Computed values

CsCl-type RhIn in Pm-3m was studied in r²SCAN+SOC, where its mean density of states in a window of roughly ±0.4 eV centred on EF equals 0.482 states/eV per atom.